OH-terminated Si(111) (one OH per surface Si atom), band of the Si-O stretch of OH bonded to Si (4 modes per cell) at the reacting site after the step O-H* + MoO2Cl2 → O-MoO2Cl* + HCl, lateral cell size 1.2 nm²
functional: rev-vdW-DF2
remark: an idealized termination; the product may have lower forms
mean harmonic wavenumber weighted by IR intensity: 788 cm⁻¹

oxidative attack of Br₂ on the Ga–As bond of the GaCl₂(H₂O)–AsH₂ cluster model of GaAs in water, 1 M etchant, +3 explicit H2O, multi-step oxidation
functional: r2SCAN-D4/SMD//B3LYP-D4
remark: this method missed its lab check; the change with temperature is unreliable; the metal has fewer neighbors than in many solids, so may react far more easily than its film; the metal may hold too few waters; ωB97M-V's barriers on metals are below measured ones
log10 of the per-bond transition state theory rate in s⁻¹ at 80 °C in 1 M etchant: 9.7

amorphous indium-zinc oxide (1:1 In:Zn), In atom (bonded to 6 O; to 7 O without the defect; 2.45 Å from the defect) at an O vacancy (charge +2; the missing O was bonded to 2 In and 2 Zn; nearest metals Zn at 2.4 Å, In at 2.5 Å, Zn at 2.7 Å, In at 2.8 Å and Zn at 2.9 Å)
functional: LAK on r2SCAN geometries
remark: such values missed their lab check, which had only other elements; a learned potential made the glass
QCC C_Q for In-115: -166 MHz

Ni2Al3 [P-3m1], Co migration by the vacancy mechanism, on Ni's site, paired with a vacancy of Ni, rich limits set by the pure elements or spontaneous vacancies, ignoring other compounds
functional: optB86b-vdW on r2SCAN geometries
remark: the same calculation in r2SCAN missed its lab check; diffusion in real samples may be far faster
activation energy of diffusion with equilibrium vacancies, Ni-rich: 4.64 eV
activation energy of diffusion with equilibrium vacancies, Al-rich: 3.09 eV

amorphous In-Ga-Zn oxide (In:Ga:Zn = 5:1:6), O atom (bonded to 1 Ga and 2 Zn; 3.08 Å from the defect) at interstitial H (charge +1; as a hydroxyl; nearest metals Zn at 2.4 Å, Ga at 2.5 Å, In at 2.7 Å, In at 2.7 Å and In at 3.0 Å)
functional: DFT (r2SCAN)
remark: not checked against measurements; a learned potential made the glass; includes a lasting rearrangement of the glass; without the cell's charged background, about 0.2 eV higher per unit of positive charge; with the core hole its sign may differ
initial-state O 1s core-level binding energy shift relative to the O average in the defect-free film: -0.27 eV
defect-induced initial-state shift in the O 1s binding energy of the same atom: 0.02 eV

OH-terminated amorphous SiO₂ (4.1 OH nm⁻²), reaction O-H* + O-As(NMe2)2* → (O)2As(NMe2)* + HNMe2 (later ligand exchange; following O-H* + As(NMe2)3 → O-As(NMe2)2* + HNMe2; the grafted As is bonded to one O of the surface), periodic cell with a 1.45 nm² cross section
functional: HSE06-D3(BJ)//r2SCAN+rVV10 with a CCSD(T) cluster correction
remark: not checked against measurements; one patch of a glass that a learned potential made
E(separated products) − E(initial state): 0.57 eV
reaction energy with the products still adsorbed: 0.36 eV
volatile by-product desorption energy: 0.22 eV

gas-phase ligand exchange Ru(Me-amd)2(CO)2 + SiH2I2 → Ru(Me-amd)I(CO)2 + SiH2IN(C(CH3)(NCH3))(CH3), Me-amd: N,N'-dimethylacetamidinate
functional: ωB97X-V
new Ru–I bond length in the first product: 2.64 Å
Mayer's bond order for the new ruthenium-iodine bond in the first-listed product: 0.97
Hirshfeld charge q(Ru) in the first product: 0.40 e

a-InGaZnO₄ (6.9 OH/nm²), band of the Si-H stretch of SiH2 bonded to two O (2 modes per cell) at the reacting site after the step O-SiH2(NHtBu)* + H2O → O-SiH2(OH)* + tBuNH2 (earlier: SiH2(NHtBu)2 binds at O-H and loses NHtBu as tBuNH2), lateral cell size 1.2 nm²
functional: DFT (PBEsol)
remark: such values missed their lab check in r2SCAN+rVV10; one small patch, and a learned potential made the glass; the product may have lower forms
mean harmonic wavenumber weighted by IR intensity: 2156 cm⁻¹

amorphous InGaZnO_x (In/Ga/Zn molar ratio 1/1/4), Ga atom (bonded to 4 O; 3.23 Å from the defect) at an O vacancy with one H 3.8 Å away (charge -1; as H on metal; the missing O was bonded to 1 In, 1 Ga and 2 Zn; the metals nearest to the vacant site are Zn at 1.6 Å, In at 1.6 Å, Zn at 2.1 Å, Zn at 2.4 Å and Ga at 2.9 Å)
functional: DFT (r2SCAN)
remark: such values missed their lab check; a learned potential made the glass; it may ionize in a larger cell; metals trap two of the electrons, and in HSE06 such forms are almost never as stable as charge +1
⁷¹Ga NMR quadrupolar coupling parameter C_Q: -7.7 MHz
η (EFG): 0.53

amorphous indium-zinc oxide (1:2 In:Zn), O atom (neighbours Zn at 1.96 Å (which has 4 O), Zn at 2.05 Å (4 O), In at 2.22 Å (6 O), In at 2.24 Å (5 O)), defect-free, melt-quenched sample 1, broadened by 1 eV, energy scale aligned to the experimental peak of ZnO
functional: r2SCAN with a full core hole
remark: not checked against measurements; a learned potential made the glass
O K-edge XANES peak height (absolute cross section, peak 1 of 2): 0.82 Mb
O K-edge XAS peak cross-section (peak 2 of 2): 0.89 Mb

polar orthorhombic (Pca21) Hf0.5Zr0.5O2 with N on 3.12% of the anion sites and F on 3.12% of the anion sites, stress-free, one quasi-random Hf16Zr16O60N2F2 cell
functional: DFT (LDA)
remark: not checked against measurements
BH: 235 GPa
arithmetic mean of the Voigt and Reuss shear moduli: 113 GPa

hydroxylated α-Al₂O₃(0001) surface with 15.3 bridging OH groups per nm², band of the O-H stretch of OH bonded to two Al (the higher in wavenumber of 2 such; 3 modes per cell) at the reacting site before the step Ru(chd)(CO)3 → Ru(chd)(CO)2* + CO (chd = 1,3-cyclohexadiene), lateral cell size 1.4 nm²
functional: DFT (PBEsol)
remark: such values missed their lab check in r2SCAN+rVV10
mean harmonic wavenumber weighted by IR intensity: 3757 cm⁻¹

Ni_3/CoSi₂(111) (bare, Si-Co-Si-terminated), most stable cluster geometry obtained, surface reaction not included
functional: r2SCAN+rVV10
remark: this method missed its lab check; the flat form isn't level
island binding energy per atom with respect to well-separated adatoms (> 0 if bound): -0.60 eV
energy required to detach a single atom from the cluster onto the bare surface as an isolated adatom: 0.00 eV
energy per atom relative to the bulk metal: -0.30 eV
average energy per atom needed to remove all atoms of the cluster from the surface to vacuum as free atoms: 5.15 eV

bare (110) surface of rutile GeO₂, etch step CHF3(g) → CHF2 (on 1 O) + F (on 1 Ge) (CHF3 breaking its C-F bond), periodic slab with a lateral area of 1.07 nm²
functional: r2SCAN+rVV10
remark: sensitive to the slab's thickness; so low a frequency is only rough
lower limit on the imaginary-mode frequency νi at the saddle point: 111 cm⁻¹

the reaction SiF3CH3* → SiF2CH3* + F* on Pt(111)
functional: RPBE//rev-vdW-DF2
ETS relative to the gas-phase reactant: 1.82 eV

reaction Ir(cod)(Cp)* + O* → Ir(cyclo[CCHCHCHCH])(cod)* + OH* on Ir(111) precovered with 7.4 O per nm², 1.61 nm² cell, cod: 1,5-cyclooctadiene
functional: RPBE//rev-vdW-DF2
remark: a lower path, on which other bonds change too, may exist; the clean surface's cell may differ in width; the clean surface's value is doubtful
coverage-induced shift of the transition-state energy from its clean-surface value, both relative to the gas phase: 0.65 eV

freestanding (001)-oriented tetragonal HfO₂ (P42/nmc) thin film with a thickness of 6 cation layers, 4 adsorbed H₂O per face per 25 Å² surface unit cell, indices based on a 3.6 × 3.6 × 5.2 Å unit cell
functional: one-shot HSE06 on r2SCAN+rVV10 orbitals and geometries
remark: not checked against measurements; it may have no barrier to the lower form; some molecules are loosely bound and turn easily; sensitive to the arrangement of H; only metastable; the k-mesh can miss a band edge
ionisation potential averaged over the two faces: 8.18 eV
depth of the conduction band minimum below the vacuum level, averaged over both faces: 1.88 eV
computed band-gap energy (counting any surface states): 6.29 eV

4H-carborundum, vacancy on the Si sublattice neighboring vanadium replacing Si, Si(h) and Si(k) sites, total magnetization 2 μ_B (q = -1) and 1 μ_B (q = -2)
functional: DFT (r2SCAN)
remark: the spin is unsure; such barriers missed their lab check, and real ones can be far lower
Eb (Marcus), electron capture, q = -1: 0.09 eV
Marcus barrier for valence-band hole capture by the -2 charge state: 1.99 eV

Mo [Im-3m], ordered alloy with Si on 1 of 16 Mo sites, neutral Mo15Si cell of symmetry Pm-3m, in tension along [100], other stresses relaxed
functional: RPBE
σ_true at 12.5% tensile strain: 22.8 GPa
σ_true at 13.8% tensile strain: 22.6 GPa
σ_true at 15% tensile strain: 21.7 GPa

wurtzite gallium mononitride [P6₃mc, #186], Pt replacing Ga, charge -1, spin 1, about C3v symmetry, nucleus: Ga with 4 N at 1.90 to 1.96 Å, 3.03 Å from the atom with the most spin, mean of 3 alike
functional: DD-PBE0 on HSE06 geometries
remark: the isotropic part lacks core polarization
Fermi contact term for ⁶⁹Ga: 20.3 MHz
anisotropic part (A∥ − a_iso)/2 of the ⁶⁹Ga hyperfine interaction: 1.91 MHz

a-Y₂O₃, reaction Y-O + HBr → Y-Br + H-O of one molecule with one Y-O bond, one Y–O bond (2.2 Å, chosen for a low saddle-point energy), Y under attack 6-fold coordinated by O, leaving O 4-fold by Y at 92°, 113° and 136° to the bond
functional: PBE0-D3(BJ) on r2SCAN+rVV10 geometries
remark: the same calculation in r2SCAN+rVV10 missed its lab check on reaction energies; a learned potential made the glass; other bonds change too; the search is unsure in glasses with a metal; the molecule falls apart with no barrier; includes a lasting rearrangement of the glass
energy of reaction from the separated gas molecule and glass, negative when energetically favored: -1.34 eV

the aqueous reaction H2O + Sc(OH)2(OScCl2(H2O))(H2O) → ScCl2(OH)(H2O) + Sc(OH)3(H2O), undissociated molecules at 1 mol/L in pure water, no explicit solvent
functional: ωB97M-V/C-PCM//B3LYP-D4
remark: checked against only a few measurements
ΔG_rxn at 25 °C: 33.8 kJ/mol

wurtzite-type Zn₀.₆₇Mg₀.₃₃O containing 8.33 at.% substitutional sulfur on an anion basis, zero pressure, single Zn₃₂Mg₁₆O₄₄S₄ SQS realization, uniform (no nucleation or domain walls) switching through the layered hexagonal structure
functional: HSE06 on r2SCAN+rVV10 geometries
computed band-gap energy (at the transition state): 3.01 eV

an extra Ni atom in amorphous Zr2Al2O7, Fermi level at mid-gap
functional: DD-PBE0 on r2SCAN geometries
remark: not checked against measurements; a learned potential made the glass
q of the most stable charge state: 2 e